When (0001)-oriented wurtzite GaN between short-circuited nitrogen-terminated ZrN(111) electrodes (8 cation planes thick, rock-salt ZrN strained to fit the film, abrupt single-domain model, at the interface that the polarization points toward) is calculated with r2SCAN+rVV10 (remark: not checked against measurements), the number of contacts per unit area between film Ga and electrode N atoms is 11.4 per nm², the length of the shortest contact between gallium in the film and nitrogen in the electrode is 1.93 Å, the avg. contact length, film Ga to electrode N is 1.93 Å, the number of contacts per unit area between film Ga and electrode Zr atoms is 34.2 per nm², the length of the shortest contact between gallium in the film and zirconium in the electrode is 3.51 Å and the avg. contact length, film Ga to electrode Zr is 3.53 Å.
When (0001)-oriented wurtzite Ga0.67Sc0.33N between short-circuited nitrogen-terminated NbN(111) electrodes (ordered-alloy slab of 8 cation planes, minority cations forming zigzag chains, NaCl-structure NbN strained to fit the slab, abrupt single-domain approximation, interface where the polarization points out of the slab) is calculated with r2SCAN+rVV10 (remark: not checked against measurements; the electrode is strained by up to 6.2%; an electrode reconstructed), the number of contacts per unit area between film Ga and electrode N atoms is 7.0 per nm², the length of the shortest contact between gallium in the film and nitrogen in the electrode is 1.97 Å, the avg. contact length, film Ga to electrode N is 1.97 Å, the number of contacts per unit area between film Sc and electrode N atoms is 3.5 per nm², the length of the shortest contact between scandium in the film and nitrogen in the electrode is 2.10 Å and the avg. contact length, film Sc to electrode N is 2.10 Å.